Simulation summary

Calculations on Mg2Hg2ZnS5 in Cm with r²SCAN yield a mean distance from Hg to its 4 nearest neighbours of 2.560 Å.
With PBEsol, we obtain for the zinc cadmium mercury oxide Zn2CdHg3O6 in P1 a mean distance from Hg to its 4 nearest neighbours of 2.259 Å.
With r²SCAN, we obtain for BeCdHg3Te5 in P1 a mean distance from Hg to its 4 nearest neighbours of 2.844 Å.
With r²SCAN, we obtain for Hg3SSe2 in Cc a mean distance from Hg to its 4 nearest neighbours of 2.641 Å.
With r²SCAN, we obtain for MgHg5S5Se in Cm a mean distance from Hg to its 4 nearest neighbours of 2.581 Å.